First-principles data

crystal	space group	method	result
CuAgZn5	P4/mmm	r2SCAN	colour CIELAB (L*) 85; colour CIELAB (a*) 9; colour CIELAB (b*) 0.00; colour CIELAB (C*) 9
monoclinic Sr2In2Sn	C2/m	r2SCAN	states at the Fermi level per eV per atom of its element (Sr 4d) 0.26; states at the Fermi level per eV per atom of its element (In 5s) 0.022; states at the Fermi level per eV per atom of its element (In 5p) 0.31; states at the Fermi level per eV per atom of its element (Sn 5s) 0.009; states at the Fermi level per eV per atom of its element (Sn 5p) 0.15
monoclinic BaPd2In2	C2/m	r2SCAN	nearest neighbours (Pd–In) 2.71 Å; nearest neighbours (Ba–Pd) 3.28 Å
rhombohedral CuAlP2Se6	R3	r2SCAN+rVV10	bulk over shear modulus 1.54; longitudinal sound speed 3.59 km/s; transverse sound speed 2.12 km/s; mean sound speed 2.35 km/s; Debye temperature 246 K; minimum lattice thermal conductivity 0.54 W/(m K)